formula & system & functional & remark & total electron-impact ionization cross section at 15 eV [Å²] & total electron-impact ionization cross section at 20 eV [Å²] & total electron-impact ionization cross section at 30 eV [Å²] & total electron-impact ionization cross section at 50 eV [Å²] & total electron-impact ionization cross section at 70 eV [Å²] & total electron-impact ionization cross section at 100 eV [Å²] \\
\hline
gaseous PtF4 & name: platinum tetrafluoride & binary-encounter-Bethe (BEB) theory on G0W0 levels//ωB97X-D3(BJ) & not checked against measurements & 0.185 & 1.61 & 4.65 & 7.83 & 9.14 & 9.75 \\
gaseous AlMeF2 & name: difluoro(methyl)aluminium & binary-encounter-Bethe (BEB) theory on G0W0 levels//ωB97X-D3(BJ) & not checked against measurements & 0.257 & 1.77 & 4.28 & 6.65 & 7.44 & 7.59 \\